{"formula": "Ni3Cu2Zn4", "sg": "No. 12", "xc": "DFT-r2SCAN", "C46 [GPa]": -11.3}
{"formula": "Ta4BTe5", "sg": "No. 12", "xc": "DFT-r2SCAN", "C44 [GPa]": 44.9, "C55 [GPa]": 37.1, "C66 [GPa]": 46.2, "C15 [GPa]": -1.7, "C25 [GPa]": -11.9, "C35 [GPa]": -15.6}
{"formula": "NiCrTe4", "sg": "No. 12", "xc": "r2SCAN+rVV10", "C44 [GPa]": 27.1, "C55 [GPa]": 16.9, "C66 [GPa]": 7.3, "C15 [GPa]": -12.7, "C25 [GPa]": 0.3, "C35 [GPa]": -14.2}
{"formula": "C4H5CoN9", "sg": "P21/c", "xc": "r2SCAN+rVV10", "C11 [GPa]": 50.5, "C12 [GPa]": 32.7, "C13 [GPa]": 15.2, "C22 [GPa]": 41.7, "C23 [GPa]": 19.6, "C33 [GPa]": 45.5}
{"formula": "VS2", "sg": "No. 186", "xc": "r2SCAN+rVV10", "C11 [GPa]": 184, "C12 [GPa]": 56.2, "C13 [GPa]": 10.8, "C33 [GPa]": 40.6, "C44 [GPa]": 11.5}
{"formula": "C20H36Sn2", "sg": "No. 2", "xc": "r2SCAN+rVV10", "C24 [GPa]": -0.3, "C25 [GPa]": -1.8, "C26 [GPa]": 2.0, "C34 [GPa]": 0.8, "C35 [GPa]": 0.8, "C36 [GPa]": 0.2}
{"formula": "BaVSi2O7", "sg": "Cmcm", "xc": "r2SCAN+U", "C11 [GPa]": 235, "C12 [GPa]": 49.1, "C13 [GPa]": 74.6, "C22 [GPa]": 127, "C23 [GPa]": 43.1, "C33 [GPa]": 271}
{"formula": "Ti5Ta4W2", "sg": "No. 2", "xc": "DFT-r2SCAN", "C45 [GPa]": 3.7, "C46 [GPa]": 1.1, "C56 [GPa]": 3.8}
{"formula": "CoRhIrPt", "sg": "P4mm", "xc": "DFT-r2SCAN", "C11 [GPa]": 527, "C12 [GPa]": 116, "C13 [GPa]": 196, "C33 [GPa]": 370, "C44 [GPa]": 162, "C66 [GPa]": 97.9}
{"formula": "Mg14FeVO16", "sg": "No. 123", "xc": "r2SCAN+U", "C11 [GPa]": 314, "C12 [GPa]": 92.9, "C13 [GPa]": 95.6, "C33 [GPa]": 324, "C44 [GPa]": 135, "C66 [GPa]": 137}
{"formula": "C8H13CdCl2N5O4", "sg": "No. 2", "xc": "r2SCAN+rVV10", "C45 [GPa]": -2.0, "C46 [GPa]": -0.8, "C56 [GPa]": -1.5}
{"formula": "Mg8RuGa2", "sg": "No. 12", "xc": "DFT-r2SCAN", "C11 [GPa]": 92.6, "C12 [GPa]": 18.4, "C13 [GPa]": 27.8, "C22 [GPa]": 109, "C23 [GPa]": 35.6, "C33 [GPa]": 98.8}
{"formula": "(H3O)NO3", "sg": "No. 33", "xc": "r2SCAN+rVV10", "C44 [GPa]": 16.1, "C55 [GPa]": 2.9, "C66 [GPa]": 10.7}
{"formula": "Sc2PtSn", "sg": "No. 11", "xc": "DFT-r2SCAN", "C11 [GPa]": 174, "C12 [GPa]": 82.2, "C13 [GPa]": 67.5, "C22 [GPa]": 186, "C23 [GPa]": 85.6, "C33 [GPa]": 121}
{"formula": "ScTi4N5", "sg": "No. 71", "xc": "DFT-r2SCAN", "C44 [GPa]": 175, "C55 [GPa]": 219, "C66 [GPa]": 179}
{"formula": "CuAs2", "sg": "P21/c", "xc": "DFT-r2SCAN", "C44 [GPa]": 55.4, "C55 [GPa]": 53.8, "C66 [GPa]": 42.5, "C15 [GPa]": 4.4, "C25 [GPa]": -5.4, "C35 [GPa]": -11.7}
{"formula": "C16H12Ag2N8", "sg": "No. 2", "xc": "r2SCAN+rVV10", "C24 [GPa]": 1.7, "C25 [GPa]": -6.2, "C26 [GPa]": -2.0, "C34 [GPa]": -0.1, "C35 [GPa]": -8.1, "C36 [GPa]": 0.7}
{"formula": "ScMgCo", "sg": "Cmcm", "xc": "DFT-r2SCAN", "C44 [GPa]": 56.2, "C55 [GPa]": 54.8, "C66 [GPa]": 41.1}
{"formula": "Rh2NbAl", "sg": "P4/mmm", "xc": "DFT-r2SCAN", "C11 [GPa]": 399, "C12 [GPa]": 118, "C13 [GPa]": 167, "C33 [GPa]": 354, "C44 [GPa]": 131, "C66 [GPa]": 86.6}
{"formula": "Sr3Rh", "sg": "No. 63", "xc": "r2SCAN+rVV10", "C11 [GPa]": 50.3, "C12 [GPa]": 16.3, "C13 [GPa]": 17.3, "C22 [GPa]": 29.0, "C23 [GPa]": 10.2, "C33 [GPa]": 32.1}
{"formula": "MnAl3", "sg": "No. 136", "xc": "DFT-r2SCAN", "C11 [GPa]": 186, "C12 [GPa]": 31.2, "C13 [GPa]": 71.7, "C33 [GPa]": 116, "C44 [GPa]": 100, "C66 [GPa]": 87.4}
{"formula": "CsRbTe5", "sg": "No. 8", "xc": "r2SCAN+rVV10", "C11 [GPa]": 29.0, "C12 [GPa]": 14.5, "C13 [GPa]": 13.8, "C22 [GPa]": 26.9, "C23 [GPa]": 8.4, "C33 [GPa]": 30.0}
{"formula": "LiFe(SO4)(OH)", "sg": "P21/c", "xc": "r2SCAN+U", "C46 [GPa]": 4.0}
{"formula": "Ba2As2Se5", "sg": "No. 4", "xc": "r2SCAN+rVV10", "C46 [GPa]": -0.4}
{"formula": "CaCu2GaS4", "sg": "No. 121", "xc": "DFT-r2SCAN", "C11 [GPa]": 143, "C12 [GPa]": 68.6, "C13 [GPa]": 49.8, "C33 [GPa]": 55.9, "C44 [GPa]": 27.5, "C66 [GPa]": 28.1}
{"formula": "Fe2NiRuP2", "sg": "No. 26", "xc": "DFT-r2SCAN", "C44 [GPa]": 65.1, "C55 [GPa]": 122, "C66 [GPa]": 106}
{"formula": "C6H10N4O8S2Zn", "sg": "P-1", "xc": "r2SCAN+rVV10", "C24 [GPa]": 1.9, "C25 [GPa]": 1.3, "C26 [GPa]": 7.7, "C34 [GPa]": 13.1, "C35 [GPa]": 1.4, "C36 [GPa]": -1.1}
{"formula": "LaY3Sc4O12", "sg": "Pm", "xc": "DFT-r2SCAN", "C11 [GPa]": 298, "C12 [GPa]": 114, "C13 [GPa]": 128, "C22 [GPa]": 246, "C23 [GPa]": 120, "C33 [GPa]": 323}
{"formula": "Sr2ZnBi5", "sg": "I4mm", "xc": "r2SCAN+rVV10", "C11 [GPa]": 42.8, "C12 [GPa]": 12.9, "C13 [GPa]": 20.6, "C33 [GPa]": 45.9, "C44 [GPa]": 17.4, "C66 [GPa]": 5.5}
{"formula": "Nb2IrPd", "sg": "No. 123", "xc": "DFT-r2SCAN", "C11 [GPa]": 416, "C12 [GPa]": 122, "C13 [GPa]": 155, "C33 [GPa]": 390, "C44 [GPa]": 122, "C66 [GPa]": 35.5}
{"formula": "YPdF5", "sg": "No. 2", "xc": "DFT-r2SCAN", "C11 [GPa]": 159, "C12 [GPa]": 1.1, "C13 [GPa]": 7.5, "C22 [GPa]": 26.8, "C23 [GPa]": 17.1, "C33 [GPa]": 62.3}
{"formula": "YCuSnS3", "sg": "No. 40", "xc": "DFT-r2SCAN", "C44 [GPa]": 28.2, "C55 [GPa]": 28.4, "C66 [GPa]": 10.0}